Calculated properties

rhombohedral graphite (C) [R3̄m, rhombohedral], substitutional Cl atom (Cl_C), 1-in-50 replacement by HSE06 -> theoretical widest gap near the Fermi level 0.331 eV, theoretical gap between filled and empty levels 0.000 eV, largest spin moment on one atom 0.056 μB [expt.: undoped C (diamond II, Fd-3m): band gap 5.47 eV]
Mn₂Fe (100) [C2/m, monoclinic], film thickness 17.3 Å by r2SCAN -> work function 4.48 eV
BaSr₂V₃O₉ [P3̄m1, trigonal] by HSE06 -> density of states within about 0.4 eV of the Fermi level 0.278 states/eV per atom
chalcopyrite ZnSiAs₂ [I4̄2d, tetragonal], Ga replacing Si (Ga_Si), 1-in-8 replacement by HSE06 (remark: doubtful: it includes the strain energy of another functional's geometry) -> substitution energy 0.42 eV
ZrTiTa₂Si₈ [C2, monoclinic], vanadium replacing Ta, 1-in-6 replacement by HSE06 -> substitution energy 0.15 eV
La3PdZn [C2/m] by PBEsol -> density of states within about 0.2 eV of the Fermi level 0.960 states/eV per atom, shear modulus (Hill average) 14.15 GPa, Young's modulus (Hill average) 39.06 GPa, Poisson's ratio (Hill average) 0.380, longitudinal speed of sound in a polycrystal 3.119 km/s, transverse speed of sound in a polycrystal 1.373 km/s
Al₂NP (110) [Pmc2₁, orthorhombic], film thickness 15.1 Å by HLE17 -> theoretical smallest direct gap 2.009 eV
Hf₂ZrGeO₈ [I4̄2m, tetragonal], neutral O vacancy (V_O) (3-fold site), 24 atoms per supercell by HSE06 -> theoretical widest gap near the Fermi level 3.088 eV, theoretical gap between filled and empty levels 2.212 eV
Ga₄Al₄P₇As [R3m, rhombohedral], neutral Ga vacancy (V_Ga) (site 3 of 4), 48 atoms per supercell by r2SCAN -> largest spin moment on one atom 0.365 μB
Ca₄YIn₅ (110) [P4/mmm, tetragonal], film thickness 5.4 Å by HISS -> density of states within about 0.2 eV of the Fermi level 0.679 states/eV per atom
rocksalt GaTe (001), film thickness 17.4 Å by vdW-DF-cx -> work function 4.66 eV
V₂Pt₃ (110) [I4/mmm, tetragonal], film thickness 3.8 Å by PBEsol (remark: doubtful) -> density of states within about 0.2 eV of the Fermi level 1.346 states/eV per atom